DFT results

Q: What does r2SCAN+rVV10 give for the reaction Al-O + NH3 → Al-NH2 + H-O of one molecule with one Al-O bond in non-crystalline Al2O3 (one bond chosen for a low-lying TS, d(Al–O) = 1.83 Å, ∠Al–O–Al = 118° and 148° from this bond, 5 O on the attacked Al, 3 Al on the leaving O) (remark: this method missed its lab check on reaction energies; a learned potential made the glass; other bonds change too; the search is unsure in glasses with a metal; includes a lasting rearrangement of the glass)?
A: The ΔE_rxn (vs. free molecule + empty glass, negative = favourable) is 0.07 eV.

Q: What does scalar-relativistic r2SCAN give for the Ne + Ca system (two neutral atoms in free space) (lowest electronic state found, relative to the separated-atom limit) (remark: not checked against measurements)?
A: The pair interaction energy at an interatomic distance of 0.9 Å is 71.04 eV, the pair interaction energy at an interatomic distance of 1 Å is 49.05 eV, the pair interaction energy at an interatomic distance of 1.1 Å is 34.04 eV, the pair interaction energy at an interatomic distance of 1.2 Å is 23.24 eV, the pair interaction energy at an interatomic distance of 1.3 Å is 15.55 eV and the pair interaction energy at an interatomic distance of 1.4 Å is 10.24 eV.

Task: estimate the ωB97M-V//r2SCAN+rVV10 result for the reaction Hf* + 4 F* + CH4(g) → HfF3(CH3)(g) + HF(g) at the added Hf atom (originally bonded to 6 F) on HfF4(100) with one added HfF4 unit (1.52 nm² surface cell) (remark: r2SCAN+rVV10 missed its lab check on which materials etch).
Answer: energy of the overall reaction per atom removed 4.37 eV

Q: What does HSE06 on r2SCAN geometries give for an O atom (bonded to 4 Zn; 3.39 Å from the defect) at interstitial H (charge +1; as a hydroxyl; nearest metals Zn at 2.4 Å, Zn at 2.6 Å, Zn at 2.6 Å, Zn at 2.6 Å and Zn at 2.7 Å) in amorphous Ga-Zn oxide (Ga:Zn = 1:5) (remark: such values missed their lab check; a learned potential made the glass)?
A: The ¹⁷O NMR quadrupolar coupling parameter C_Q is 3.98 MHz.

Q: What does r2SCAN-D4//ωB97X-D3(BJ) give for the electron-induced loss of a singly charged oxygen cation from gas-phase BO2 leaving neutral BO and 2 free electrons (remark: not checked against measurements)?
A: The minimum energy thermochemically required for the reaction at 0 K is 19.48 eV.

Task: estimate the B3LYP-D4/C-PCM result for the intermediate in the aqueous cleavage of the Si-O bond of C6H18O3Si3 (SMILES C[Si]1(C)O[Si](C)(C)[O:2][Si:1](C)(C)O1, between its mapped atoms) by OH⁻ (3 further explicit waters, etchant at 1 mol/L, associative path; at this point: adduct).
Answer: distance between the central Si and the leaving O 1.880 Å

Task: estimate the PBEsol (partly with r2SCAN force constants) + T-matrix and Boltzmann transport result for In-site Al in cubic indium oxide (In site with S6 symmetry, neutral charge state, defect concentration 1 × 10²⁰ cm⁻³) (remark: the same calculation in r2SCAN missed its lab check).
Answer: κ_lat at room temperature with boundary scattering (L = 20 nm) 3.44 W/(m K), κ_lat at room temperature with boundary scattering (L = 100 nm) 5.73 W/(m K) and κ_lat at room temperature with boundary scattering (L = 1000 nm) 9.63 W/(m K)

Q: What does one-shot HSE06 on r2SCAN+rVV10 orbitals and geometries give for a T-phase (P42/nmc) Hf0.5Zr0.5O2 (100) film with 8 layers of metal ions and vacuum on both sides (indexed with a = 3.6 Å, b = 3.6 Å, c = 5.2 Å, alternating Hf/Zr planes, -3% in-plane biaxial strain, unpassivated) (remark: not checked against measurements; the film left that phase as it relaxed, and what it became depends on the search)?
A: The surface excess energy per unit area, averaged over both sides and referenced to the equally strained crystal is 1.229 J/m^2 and the energy with respect to strain-free monoclinic bulk (P21/c) is 481.3 meV per cation.

Task: estimate the r2SCAN+rVV10 result for ZrO2:Sn (polar orthorhombic, Pca2_1) with Sn on 6.25% of cation sites and 1.56% of O sites vacant, the vacancies uncompensated (zero stress, one Zr30Sn2O63 special quasirandom structure (SQS)).
Answer: cell volume normalized per cation site 33.98 Å^3 and mean anion polar displacement (fluorite reference) 0.276 Å

Q: What does optB88-vdW//r2SCAN+rVV10 give for the reaction Mo(CO)6 → Mo(CO)5* + CO* at a full inhibitor layer of octylphosphonic acid (bound by OctPO3H2 → PC8H18O3* + ½ H2; 5.4 per nm²), less one molecule per cell, on W(110) (clean surface) (1.48 nm² supercell) (remark: not checked against measurements; the inhibitors move aside, over an unknown barrier; the reference layer relaxed to a lower form; the top may be a constrained point on the way into the layer)?
A: The transition-state level, with the zero of energy at the separated reactants is 3.54 eV and the change in transition-state energy due to the inhibitor (inhibited − uninhibited, most favorable site on each) is 8.04 eV.

Task: estimate the ωB97M-V//ωB97X-D3(BJ) result for gaseous SbCl2(NCO) (name: dichloro(isocyanato)antimony) (remark: not checked against measurements).
Answer: vertical IP 10.88 eV, adiabatic ionization potential 10.23 eV, vertical electron affinity EA_v 0.46 eV, electron affinity E(optimized neutral) − E(optimized anion) 1.96 eV and VDE (anion) 3.71 eV

Task: estimate the ωB97M-V without VV10//ωB97X-D3(BJ) result for gaseous HfCl3(NHMe) (name: trichloro(methylamido)hafnium).
Answer: magnitude of the dipole moment 3.02 D

Task: estimate the HSE06 result for a vacancy of O in rhombohedral LaAlO3 (space group R-3c) (in its lowest form at each charge) (remark: rough, as the host's stress is far from linear; the supercell may bias an open shell's anisotropy; not checked against measurements).
Answer: dΔE_f/dε for (001) in-plane biaxial strain (positive in tension), q = +1, εF = 0 at the VBM 25 meV/%, lowest slope of formation energy vs. tensile strain among defect orientations, uniaxial stress along [100], charge +1, Fermi level at the valence band maximum -29 meV/% and maximum strain derivative of the defect formation energy over orientations, uniaxial tension along [100], charge state +1, Fermi level at the VBM 23 meV/%

Q: What does harmonic transition-state theory on rev-vdW-DF2 give for the reaction SiFI* → SiI* + F* on Si/Ti-terminated C54-TiSi2(131) (axes a < b < c) (remark: this method missed its lab check on barriers; the surface itself rearranges)?
A: The log10(k_rev/s⁻¹) at 300 °C, per site at unit coverages is 11.8.

Q: What does r2SCAN molecular dynamics give for the recoil ejection of OH from the surface of aminated monoclinic HfO2(001), with 3.8 bridging NH2 and 3.8 bridging OH per nm² (outward momentum normal to the surface imparted to the entire OH moiety, attached via 2 O–Hf bonds with its O lying 1.69 Å beneath the topmost atom, 1.06 nm² simulation cell, 0 K) (remark: not checked against measurements; the threshold for a recoil of one of its atoms alone could be quite different)?
A: The energy threshold for recoil-induced ejection (E_thr) is 8.19 eV and the recoil threshold in units of the frozen-atom removal energy is 1.22.

Q: What does LDA give for wurtzite Al0.67Sc0.33N with Ga on 16.7% of the cation sites ((0001) film at 0% biaxial strain, one quasi-random Al24Sc16Ga8N48 cell, single domain) (remark: not checked against measurements)?
A: The stiffness coefficient C11 is 305 GPa, the stiffness coefficient C12 is 157 GPa, the stiffness coefficient C13 is 138 GPa, the stiffness coefficient C33 is 200 GPa and the stiffness coefficient C44 is 94 GPa.

Q: What does r2SCAN-D4//PBE0-D3(BJ) give for the gas-phase reaction [Sn(OMe)4]2 → 2 Sn(OMe)4 (remark: not checked against measurements)?
A: The dissociation enthalpy ΔH at 298 K is 150.9 kJ/mol.

Q: What does HSE06 at r2SCAN's lattice give for the P–C complex (P_Si–C_N) in beta-silicon nitride (space group P63/m) (charge +1, Cs symmetry, atom: the defect's C, with 1 P and 2 Si as neighbours)?
A: The highest single-atom vibrational wavenumber with all other atoms frozen is 914 cm^-1.

Task: estimate the PBEsol (partly with r2SCAN force constants) + T-matrix and Boltzmann transport result for a vacancy on Ga's site in wurtzite gallium nitride (-3 charge state, 1 × 10²⁰ defects per cm³, excluding scattering by free carriers, isotropic average) (remark: the same calculation in r2SCAN missed its lab check on dopants that give free carriers; the defect's scattering is probably a little low; a lower structure may have been missed; this charge state may not be the stable one).
Answer: κ_lat at room temperature with boundary scattering (L = 20 nm) 13.6 W/(m K), κ_lat at room temperature with boundary scattering (L = 100 nm) 25.9 W/(m K) and κ_lat at room temperature with boundary scattering (L = 1000 nm) 45.7 W/(m K)

Task: estimate the HSE06 on r2SCAN+rVV10 geometries result for the 180° domain wall on (010) in polar orthorhombic (Pca21) Zr0.875Ce0.125O2 (with the tetragonal pattern reversed and the polar layers in register, which is locally Pbca, one random arrangement of 168 sites) (remark: not checked against measurements).
Answer: σDW 4 mJ/m² and mean barrier for the wall to move one step, held flat (with oxygen crossing the cation plane) 268 mJ/m²

Q: What does BEEF-vdW on rev-vdW-DF2 geometries give for an ordered monolayer of the amine C18H39N (R-NH2 → RNH2*, R = octadecyl) on adsorbate-free Cu(111) surface (3.64 molecules/nm², 1 per cell) (remark: this kind of calculation missed its lab check; such changes were mostly too negative)?
A: The WF shift vs. uncoated substrate is -2.36 eV.

Task: estimate the HSE06 ΔSCF on r2SCAN geometries result for a Ga atom (neighbours O at 1.88, 1.92, 1.93, 1.95 and 1.97 Å; nearest metal Ga at 2.93 Å; 2.12 Å from the defect) at an O vacancy (charge +2; the missing O was bonded to 3 Ga; nearest metals Ga at 1.8 Å, Ga at 2.1 Å, Ga at 2.3 Å, In at 2.8 Å and Ga at 3.3 Å) in a-InGaZnO (In:Ga:Zn = 1:4:1) (remark: not checked against measurements; a learned potential made the glass; includes a lasting rearrangement of the glass; without the cell's charged background, about 0.2 eV higher per unit of positive charge).
Answer: Ga 2p core-level shift (CLS) from the mean Ga binding energy in the pristine film 0.10 eV

Q: What does RPBE//rev-vdW-DF2 give for the decomposition of chemisorbed or physisorbed CH3NH2 to surface-bound CH2NH2 and H on Co/Si-terminated CoSi2(110) (remark: not checked against measurements)?
A: The ΔE of reaction with adsorbates at infinite separation is 0.37 eV.

Q: What does HSE06 + one-dimensional multiphonon theory give for Zr-site Re in monoclinic zirconia (space group P21/c) (spin-polarized, total moment 0 μB at charge state +3 and 1 μB at charge state +2) (remark: the host also self-traps holes; the repulsion is overstated; such values missed their lab check badly, and real capture can be far faster)?
A: The hole capture cross section by direct multiphonon emission at room temperature for the defect in charge state +2 is 4.6e-23 cm², the hole capture cross section by direct multiphonon emission at 150 K for the defect in charge state +2 is 1.3e-24 cm², the hole capture cross section by direct multiphonon emission at 450 K for the defect in charge state +2 is 3e-22 cm², the Cp (300 K, direct multiphonon capture, defect charge q = +2 before capture) is 3e-16 cm³/s and the thermal activation energy of σp near 300 K, hole capture by the defect in charge state +2 is 0.13 eV.

Q: What does scalar-relativistic Hartree-Fock give for an isolated pair of neutral Si and Mo atoms (lowest electronic state found, classical scattering by the repulsive part of the potential, by centre-of-mass energy) (remark: not checked against measurements)?
A: The MTCS at 100 eV is 3.85 Å², the MTCS at 300 eV is 2.29 Å², the MTCS at 1000 eV is 1.10 Å² and the MTCS at 3000 eV is 0.527 Å².

Q: What does scalar-relativistic r2SCAN give for an isolated pair of neutral O and Sb atoms (lowest electronic state found, the interaction energy over the bare nuclei's repulsion) (remark: not checked against measurements)?
A: The Coulomb screening factor for atoms 0.5 Å apart is 0.0710, the Coulomb screening factor for atoms 0.6 Å apart is 0.0479, the Coulomb screening factor for atoms 0.7 Å apart is 0.0330, the Coulomb screening factor for atoms 0.8 Å apart is 0.0233, the Coulomb screening factor for atoms 0.9 Å apart is 0.0166 and the Coulomb screening factor for atoms 1 Å apart is 0.0115.

Task: estimate the ωB97X-D3(BJ) result for the ligand redistribution RhCl3(g) + Si2H6(g) → RhHCl2(g) + SiH3SiH2Cl(g) (remark: a ground state's spin is unsure).
Answer: reacting Rh-Cl bond length in reactant 1 2.16 Å, BO_Mayer(Rh–Cl) of the reacting bond in reactant 1 1.09 and Hirshfeld charge q_Rh in reactant 1 0.47 e

Q: What does r2SCAN + transition-state theory with r2SCAN vibrations give for a Si interstitial in lanthanum disilicide (space group I41/amd) (remark: this method missed its lab check on diffusion in compounds; a lower path may exist)?
A: The lg D of the migrating defect in the [001] direction (c axis), D in cm² s⁻¹, 300 °C is -7.0.

Task: estimate the r2SCAN with HSE06 band edges result for Ge-site Sc in GeSi3 (space group P-4m2) (alloy with an ordered atomic arrangement) (remark: a charge may not be stable; such peaks were too low in GaN; this method missed its lab check on levels).
Answer: vertical emission energy for radiative electron capture by the 0 state 0.38 eV

Task: estimate the r2SCAN+rVV10 result for a surface Mo atom (bonded to H and 10 Mo, and to Al of the adsorbate; 0.1 Å above the adsorbate-free surface's top heavy atom) beside reacted AlHMe2 (split into CH3Al (on Mo), H (on Mo) and CH3 (on Mo)) on bare Mo(110) (coverage 0.89 per nm²) (remark: other products may be lower).
Answer: bond length d(Mo-H) 1.94 Å, d_min(Mo–Mo) 2.68 Å, longest Mo–Mo bond length 3.17 Å and Mo–Al bond length to the adsorbate 2.94 Å

Task: estimate the detailed balance with unit sticking on rev-vdW-DF2 result for the PH3–NiSi(010) adsorption system (nickel/silicon surface termination, Miller indices in the b < a < c setting) (remark: this method missed its lab check on binding energies).
Answer: log10 k_des(200 °C) in s⁻¹ 5.8, log10 k_des(300 °C) in s⁻¹ 7.4 and log10 k_des(400 °C) in s⁻¹ 8.6

Q: What does PBE0-D3(BJ)//ωB97X-D3(BJ) give for the electron-induced loss of a singly charged chlorine cation from gas-phase RuCl4 leaving neutral RuCl3 and 2 free electrons (remark: not checked against measurements; a ground state's spin is unsure)?
A: The minimum energy thermochemically required for the reaction at 0 K is 15.41 eV.